First-principles data

When Sr2B6O11 (P2/c) is calculated with r2SCAN+rVV10, the net moment is 0.00 μB/atom.
We ran G0W0 from r2SCAN on Y2Au6Cd (Fmmm) and found that its lifetime of electrons at 2 eV by G0W0 is 11.9 fs, its inelastic mean free path of electrons at 2 eV by G0W0 is 5.7 nm, its inelastic mean free path of electrons at 5 eV by G0W0 is 1.0 nm, its lifetime of holes at 2 eV by G0W0 is 8.9 fs and its inelastic mean free path of holes at 2 eV by G0W0 is 5.1 nm.
We ran r2SCAN+D4 on C12H14BN (P1) and found that its density is 1.17 g/cm³ and its energy above competing phases is 301 meV/atom.
When WSi4As2P4 (P2_1/m) is calculated with r2SCAN+rVV10 (remark: without scattering by electrons; metallic, and in good metals electrons carry most of the heat; the lattice part leaves out scattering by electrons, so may be too high), the lattice thermal conductivity along a at 300 K by the Boltzmann equation in r2SCAN is 51.72 W/(m K), the lattice thermal conductivity along b at 300 K by the Boltzmann equation in r2SCAN is 50.62 W/(m K), the lattice thermal conductivity along c at 300 K by the Boltzmann equation in r2SCAN is 1.66 W/(m K), the mean lattice thermal conductivity with one isotope of each element at 300 K by the Boltzmann equation in r2SCAN is 35.53 W/(m K) and the lattice thermal conductivity in r2SCAN with dispersion forces at 300 K in the best direction is 51.7 W/(m K).
When Mg2OSe (Pmmn) is calculated with r²SCAN, the net moment is 0.00 μB/atom.
When the (001) surface plane of SrNbO3 (Imma) is calculated with r²SCAN, the work function is 2.83 eV.
When the (3-1-24) surface plane of Ga3GeAs3 (R3) is calculated with r²SCAN, the surface energy is 0.78 J/m2.
When ZnGeTeO6 (P312) is calculated with Boltzmann equation in r2SCAN, the share of the lattice thermal conductivity that is tunnelling between modes at 300 K by the Boltzmann equation in r2SCAN is 3.23 %, the ratio of the best direction's lattice thermal conductivity to the worst's at 300 K by the Boltzmann equation in r2SCAN is 1.64, the lattice thermal conductivity in r2SCAN at 300 K in the worst direction is 5.40 W/(m K), the mean width of the phonons, as a share of their frequency, at 300 K by the Boltzmann equation in r2SCAN is 1.55 % and the mean lattice thermal conductivity at 300 K by the Boltzmann equation in r2SCAN is 7.67 W/(m K).
We ran r2SCAN+U on the (010) surface plane of FeVO4-II and found that its surface energy is 0.63 J/m2.
When ZrFe4Zn (F-43m) is calculated with GGA-PBEsol, the phonon-limited resistivity at 300 K along the best direction is 20.67 μΩ cm, the mean spin polarisation of a current that phonons alone scatter is 49 %, the size of the mean spin polarisation of a current that phonons alone scatter is 49 % and the largest spin polarisation along any direction of a current that phonons alone scatter is 49 %.
We ran r2SCAN+rVV10 on Rh2Si3Se3 (R-3) and found that its shear modulus is 75 GPa and its Young's modulus is 188 GPa.
We ran r2SCAN+rVV10 on Dy2Se5 (Cmcm) and found that its energy of formation is -1.57 eV/atom.